{"compound": "amorphous SiO2 with 1.4 free OH per nm²", "system": "ligand transfer O* + COCl2 → O-COCl* + Cl*, which hands Cl to a top Si atom (originally bonded to 4 O), cell area 1.45 nm²", "method": "r2SCAN+rVV10", "remark": "not checked against measurements; one patch of a glass that a learned potential made; the site is in a strained three-membered ring; the surface is metastable, as it has a lower form", "activation barrier (from the adsorbed state) [eV]": 1.53, "transition-state energy (relative to the separated reactants) [eV]": 0.99, "reverse barrier [eV]": 2.48, "overall barrier (largest rise from any state to a later one) [eV]": 1.53}
{"compound": "H-ended Ge(111), one H bonded to each top-layer Ge atom", "system": "reaction Ge-H* + ZnEt2 → Ge-ZnEt* + C2H6 (ligand exchange on a hydrogen-ended surface), surface supercell of 1.25 nm²", "method": "RPBE//r2SCAN+rVV10", "remark": "not checked against measurements", "activation barrier (from the adsorbed state) [eV]": 1.05, "transition-state energy (relative to the separated reactants) [eV]": 1.39, "reverse barrier (from the adsorbed products) [eV]": 2.18, "overall barrier (largest rise from any state to a later one, desorption included) [eV]": 1.39}